Relaxed structures from a DFT study of the reaction AlCl3* → AlCl2* + Cl* on Al-terminated Al3Ti(110) precovered with 3.6 N(CH3)2 per nm²

They can include metastable forms and reference structures, such as a clean host or a free molecule. Learned potentials proposed many of the starting structures, and made any amorphous part.

A slab (Al66C10H30N5Ti18), relaxed in rev-vdW-DF2 with the first 48 atoms held:
129
Lattice="10.842 0 0 -2.7105 12.9145 0 0 0 25" pbc="T T F"
Al 1.355 2.152 6
Al 4.066 2.152 6
Al 6.776 2.152 6
Al 9.487 2.152 6
Al -1.355 6.457 6
Al 1.355 6.457 6
Al 4.066 6.457 6
Al 6.776 6.457 6
Al -1.355 10.762 6
Al 1.355 10.762 6
Al 4.066 10.762 6
Al 6.776 10.762 6
Al 0 0 7.355
Ti 2.711 0 7.355
Al 5.421 0 7.355
Ti 8.132 0 7.355
Ti 0 4.305 7.355
Al 2.71 4.305 7.355
Ti 5.421 4.305 7.355
Al 8.132 4.305 7.355
Al 0 8.61 7.355
Ti 2.711 8.61 7.355
Al 5.421 8.61 7.355
Ti 8.131 8.61 7.355
Al 1.355 2.152 8.71
Al 4.066 2.152 8.71
Al 6.776 2.152 8.71
Al 9.487 2.152 8.71
Al -1.355 6.457 8.71
Al 1.355 6.457 8.71
Al 4.066 6.457 8.71
Al 6.776 6.457 8.71
Al -1.355 10.762 8.71
Al 1.355 10.762 8.71
Al 4.066 10.762 8.71
Al 6.776 10.762 8.71
Ti 0 0 10.066
Al 2.711 0 10.066
Ti 5.421 0 10.066
Al 8.132 0 10.066
Al 0 4.305 10.066
Ti 2.71 4.305 10.066
Al 5.421 4.305 10.066
Ti 8.132 4.305 10.066
Ti 0 8.61 10.066
Al 2.711 8.61 10.066
Ti 5.421 8.61 10.066
Al 8.131 8.61 10.066
Al 1.349 2.147 11.427
Al 4.074 2.145 11.43
Al 6.77 2.144 11.42
Al 9.493 2.146 11.418
Al -1.352 6.457 11.397
Al 1.367 6.454 11.406
Al 4.055 6.453 11.406
Al 6.774 6.456 11.397
Al -1.348 10.755 11.417
Al 1.346 10.754 11.424
Al 4.073 10.751 11.423
Al 6.771 10.752 11.415
Ti 2.712 0.035 12.735
Ti 8.132 0.007 12.714
Ti -0.004 4.353 12.715
Ti 5.427 4.35 12.717
Ti 2.711 8.638 12.709
Ti 8.134 8.609 12.758
Al 0.005 0.01 12.931
Al 2.712 4.312 12.916
Al 0.011 8.609 12.88
Al 5.413 8.605 12.874
Al 2.708 12.902 12.948
Al 8.132 4.293 13.017
Al 6.788 6.466 14.04
Al 9.479 6.47 14.04
Al 6.805 2.097 14.116
Al 9.46 2.106 14.114
Al 1.345 6.447 14.117
Al 4.079 6.446 14.116
Al -1.372 10.73 14.12
Al 6.799 10.727 14.117
Al 1.362 2.161 14.156
Al 4.066 2.153 14.16
Al 1.361 10.697 14.156
Al 4.069 10.695 14.157
N 5.477 2.143 15.631
N -0.051 2.17 15.623
N 2.713 6.392 15.619
N -0.045 10.626 15.633
N 5.479 10.602 15.632
H -0.143 4.287 15.816
H 5.577 4.258 15.835
H 5.529 8.487 15.842
H 2.719 4.282 15.894
H -0.097 8.513 15.854
H 2.707 8.497 15.918
H 5.405 0.048 15.966
H 0.022 0.081 15.973
H 0.008 12.723 15.951
H 5.427 12.694 15.966
C -0.214 3.387 16.443
C -0.03 1.022 16.541
C 5.457 0.985 16.54
C 5.639 3.353 16.459
C 2.72 5.206 16.492
C 2.708 7.568 16.509
C -0.177 9.421 16.47
C 5.615 9.391 16.461
C -0.034 11.791 16.535
C 5.469 11.758 16.544
H 9.638 3.387 16.941
H 6.625 3.346 16.964
H -1.161 9.406 16.975
H 6.603 9.373 16.958
H 1.833 5.21 17.149
H 3.616 5.214 17.137
H 4.584 1.042 17.215
H 6.368 0.97 17.165
H 9.902 1.011 17.167
H 0.844 1.083 17.215
H 0.562 3.428 17.228
H 4.858 3.395 17.238
H 1.816 7.55 17.159
H 3.599 7.555 17.162
H 0.609 9.403 17.245
H 4.835 9.371 17.242
H 0.841 11.747 17.21
H 4.595 11.71 17.219
H -0.943 11.801 17.164
H 6.379 11.763 17.17
